compound	space group	system	method	remark	cleavage energy [J/m²]
SnSSe	P63mc, no. 186	two-dimensional structure, 4-layer slab	PET-OMat-S+D3(BJ) (machine-learned potential)	-	0.37
3R-tungsten disulfide	-	two-dimensional structure, 4-layer slab	PBE+D3(BJ)	-	0.58
graphite (C)	P63/mmc	sheet, 2 layers	optB88-vdW	doubtful	0.50
2H-SnS2	P-3m1	sheet, 1 layer	LDA	-	0.29